Computed values

hcp niobium in P63/mmc | PBE | N(E) within ~0.2 eV of EF: 1.410 states/eV per atom | Fermi velocity averaged over the Fermi surface: 4.701 10⁵ m/s
Ga3P2As in P3m1, sheared by +1.5% between the [11-20] and [0001] axes | PBEsol (remark: doubtful) | electron band mass: 0.18 m_0
ZrTiVN3 in P3m1, -1.6% uniaxial strain along [1-100] | PBEsol | theoretical E_gap: 0.00 eV
Zr2TiSiO8 in I-4m2, +1% biaxial strain in the (001) plane | B3LYP | theoretical E_gap: 5.45 eV
Al2Co in P4/mmm | EAM (force field) (remark: doubtful: the cell's symmetry or starting geometry may have kept it from a lower structure) | Hill shear modulus: 30.64 GPa | VRH Young's modulus: 83.15 GPa | maximum zone-centre phonon frequency ω_max of the modelled cell: 366.6 cm-1
SrCaZr2O6 in P4/mmm | LAK | electron band mass: 0.54 m_0
AuAgBrI in P3m1 | PBE+D3(BJ) | density: 7.409 g/cm3 | mean nearest-neighbor separation: 2.819 Å | a-axis length: 4.316 Å | unit-cell parameter c: 21.33 Å | average distance from the Ag site to its 7 nearest neighbors: 2.859 Å
TiCo2Al2 in I4mm, uniaxial [100] strain of +1% | PBEsol | N(E) within ~0.2 eV of EF: 0.741 states/eV per atom | E(ε) − E(0): 0.693 meV/atom | uniaxial tensile stress (negative in compression): 1.753 GPa